Calculated properties

Sr₇NiSn₈O₂₄ (P4mm) was studied in r2SCANh, where its ΔHf equals -2.33 eV per atom.

Ba2Pa2O7 (Fd-3m) was studied in DFT-HSE06, where its calculated E_gap equals 2.72 eV.

LiSr₂Nd₆Al₃O₁₆ (P4/mmm) was studied in DFT-r2SCAN, where its cell volume per atom equals 12.3 Å³ per atom.

Within r2SCAN+U, scaled to measurement, Mg₂Sn₃O₈ (P4₃32) (ion: Mn2+) is found to have a Mn²⁺ luminescence energy from r2SCAN+U of 2.47 eV.

Within vdW-DF-cx, TaSeCl (P2₁/m) is found to have a cell volume per atom of 22.1 Å³ per atom.

Within DFT-r2SCAN, CsYSeS (P2₁/m) is found to have a cell volume per atom of 30.9 Å³ per atom.

Within r2SCAN+rVV10, RbLa₄InTe₄ (C2/m) is found to have a shear modulus of 21 GPa and a modulus of elasticity of 53 GPa.

LiY₇Cu₁₆O₃₂ (P2) was studied in DFT-HSE06, where its E_hull (compound itself excluded from the hull) equals 47 meV per atom.

U4Zr5C9 (I4/mmm) was studied in DFT-PBEsol, where its theoretical density equals 10.20 g/cm^3, its E_hull (compound itself excluded from the hull) equals 28 meV per atom and its density of states at the Fermi level equals 0.90 per eV per atom.

Within DFT-r2SCAN, CuZn₂NiS₄ (102) (I4̄2m) is found to have a workfunction of 5.85 eV.

NiMnO₃ (R3c) was studied in DFT-HSE06, where its cell volume per atom equals 9.3 Å³ per atom.

Within DFT-PBEsol, CaZrGe (P4/nmm) is found to have a magnetization M of 0.00 μ_B/atom.

Within r2SCAN+rVV10, Cu15Mg6Cd4Sb5O30 (P-1) is found to have a theoretical density of 5.87 g/cm^3, an E_hull (compound itself excluded from the hull) of 35 meV per atom and an energy of cohesion of 4.43 eV per atom.

RaZrS₃ (Pnma) was studied in r2SCAN+rVV10, where its magnetization M equals 0.00 μ_B/atom.

Within DFT-r2SCAN, HfFeSb (F4̄3m) is found to have a theoretical density of 10.33 g/cm^3, an E_hull (compound itself excluded from the hull) of 79 meV per atom, an energy of cohesion of 4.88 eV per atom and a density of states at the Fermi level of 0.39 per eV per atom.

Sc₃Zr₄CuSi₅AsS₅ (Cmcm) was studied in DFT-r2SCAN, where its shear modulus equals 73 GPa and its modulus of elasticity equals 178 GPa.

Within DFT-r2SCAN, BeGa₂N₂ (Cm) is found to have a calculated E_gap of 1.70 eV.

ordered ZnTe₀.₈Se₀.₂ (I4̄) was studied in HSEsol, where its calculated E_gap equals 2.19 eV.

UPtGe (R3m) was studied in DFT-r2SCAN, where its theoretical density equals 12.42 g/cm^3, its E_hull (compound itself excluded from the hull) equals 185 meV per atom and its energy of cohesion equals 5.69 eV per atom.

Sr3Sn4As4 (C2/m) was studied in r2SCAN+rVV10, where its ΔHf equals -0.76 eV per atom.

Within DFT-r2SCAN, NaHf₂Ta₄Bi₂ (I4/mmm) is found to have a cell volume per atom of 22.1 Å³ per atom.

Within r2SCAN+U, scaled to measurement, CaBiZnO₂(AsO₄) (Pnma) is found to have a Mn²⁺ luminescence energy from r2SCAN+U of 1.61 eV.

CuHgAlSe₃ (C222₁) was studied in r2SCAN+rVV10, where its magnetization M equals 0.00 μ_B/atom.

Within DFT-PBEsol, a neutral Mg vacancy defect (Vac_{Mg}) in MgIrCu (Imma) is found to have a change in total cell magnetization due to one vacancy of 0.00 μ_B.

ordered HgTe₀.₂S₀.₈ (I4̄) was studied in r2SCAN+rVV10, where its ΔHf equals -0.18 eV per atom.

Within revTPSS, Hf₃Ga₂B₄ (P3̄m1) is found to have a cell volume per atom of 12.8 Å³ per atom.

LaIrS₃ (Pnma) was studied in DFT-HSE06, where its calculated minimum direct energy gap equals 1.58 eV and its bandgap calculated with spin–orbit coupling (SOC) equals 1.46 eV.

Zn₈FeGa₃O₉N₃ (P1) was studied in DFT-r2SCAN, where its cell volume per atom equals 11.8 Å³ per atom.

ordered CsIn₀.₅Al₀.₅F₃ (Fm3̄m) was studied in DFT-HSE06, where its calculated minimum direct energy gap equals 5.74 eV and its bandgap calculated with spin–orbit coupling (SOC) equals 5.38 eV.

Within DFT-HSE06, CdZn3Te4 (P-43m) is found to have a calculated minimum direct energy gap of 2.04 eV.

Within r2SCAN+rVV10, MnSn₃O₈ (122) (Pmmm) is found to have a γ_surf of 1.77 J/m².

LiAc2I3 (I4/mmm) was studied in DFT-r2SCAN, where its magnetization M equals 0.00 μ_B/atom.